Calculated properties

Task: estimate the HSE06 result for wurtzite GaN alloyed with Sr and Sn at 8.33% and 8.33% of the cation sites, respectively (cell and ions relaxed to zero stress, single Ga₄₀Sr₄Sn₄N₄₈ SQS cell) (remark: not checked against measurements).
Answer: kt² 1.7 %

Q: What does rev-vdW-DF2//r²SCAN+rVV10 give for the etch step (*O)SiF3 + HF(g) → *OH + SiF4(g) (HF breaking the last Si-O back bond, with a neighbouring group of the surface as the proton's relay; once the site has reacted with 2 HF) on α-SiO₂ (quartz) (10-10) with 7.6 vicinal Si–OH per nm² (cell area 1.31 nm²) (remark: not checked against measurements)?
A: The energy change on adsorption of the intact reactant (negative if bound) is -0.57 eV and the net energy change from separated reactants to separated products at the best site located is -0.32 eV.